{"formula": "YMgRh2Ge2", "sg": "P-3m1", "xc": "AM05", "DOS within ~0.2 eV of EF [states/eV per atom]": 0.433}
{"formula": "Zr2Ir3Cd2", "sg": "R-3m", "xc": "LDA", "DOS within ~0.2 eV of EF [states/eV per atom]": 0.506}
{"formula": "Zr3Te2", "sg": "I4/mmm", "xc": "rVV10", "DOS within ~0.2 eV of EF [states/eV per atom]": 0.632, "modulus of rigidity (Hill average) [GPa]": 32.01, "Hill Young's modulus EH [GPa]": 78.88, "C11 [GPa]": 128.5, "C12 [GPa]": 67.77, "C13 [GPa]": 18.49}
{"formula": "HfNb2C2", "sg": "Immm", "xc": "WC", "DOS within ~0.2 eV of EF [states/eV per atom]": 0.307}
{"formula": "TiNbSi3C5", "sg": "P3m1", "xc": "PBEsol+SOC", "DOS within ~0.2 eV of EF [states/eV per atom]": 0.418}
{"formula": "Y3Fe2Zn", "sg": "P4/mmm", "xc": "r²SCAN", "remark": "doubtful: it relaxed to a cell whose proportions differ from the given one's by over 8%", "DOS within ~0.2 eV of EF [states/eV per atom]": 0.945, "spin polarization near EF [%]": -27.16, "maximum local spin moment [μ_B]": 2.778}
{"formula": "Hf5CN4", "sg": "I4/m", "case": "at 6 GPa", "xc": "r²SCAN+SOC", "DOS within ~0.2 eV of EF [states/eV per atom]": 0.254}
{"formula": "Ag3InCu2Sn2", "sg": "Amm2", "case": "same cell size and shape as Ag3AuCu2Sn2", "xc": "HSE", "remark": "doubtful: differences from other cells or methods may come from unequal k-meshes, smearings or other settings", "DOS within ~0.2 eV of EF [states/eV per atom]": 0.250}